Calculated properties

Crystal, Case, Functional, Remark, Calculated Γ-point band gap of the product supercell [eV]
LaAlO3 in the amorphous state, "reaction Al-O + HF → Al-F + H-O of one molecule with one Al-O bond, attack at Al 4-fold coordinated by O, leaving O linked to 2 Al and 1 La at 95° and 121° to the reacting bond, one 1.76 Å bond chosen for low product energy", PBE0-D3(BJ) on r2SCAN+rVV10 geometries, a learned potential made the glass; the molecule falls apart with no barrier; the attacked bond doesn't fully break, 6.14